Computed values

With r2SCAN, we obtain for HfNiRhIn (space group F4̄3m, #216) (fixed HfRuRhIn cell) a D(E) averaged from about 0.2 eV below to about 0.2 eV above EF of 0.650 states/eV per atom, an avg. Fermi velocity vF of 4.387 10⁵ m/s, a largest on-site spin moment of 0.000 μ_B, a Drude ħω_p (rms average over x, y and z) of 4.685 eV and an orientationally averaged ρλ figure of merit of 10.70 10⁻¹⁶ Ω m².

Calculations on ScZrZn (space group P4/nmm) (on the lattice of ScZrAl) with r2SCAN yield a D(E) averaged from about 0.2 eV below to about 0.2 eV above EF of 1.066 states/eV per atom, a Drude ħω_p (rms average over x, y and z) of 3.619 eV, a ħω_p,ab of 4.014 eV, an intraband plasma energy for polarisation parallel to the c axis of 2.659 eV, an orientationally averaged ρλ figure of merit of 12.49 10⁻¹⁶ Ω m² and a basal-plane ρλ of 10.06 10⁻¹⁶ Ω m².

With LDA (VWN), we obtain for CrP (chromium monophosphide) (space group I4₁md, #109) a D(E) averaged from about 0.2 eV below to about 0.2 eV above EF of 0.970 states/eV per atom and an avg. Fermi velocity vF of 2.284 10⁵ m/s.

With r2SCAN, we obtain for NaRhBr₆ (space group R3̄, #148) a D(E) averaged from about 0.2 eV below to about 0.2 eV above EF of 0.927 states/eV per atom.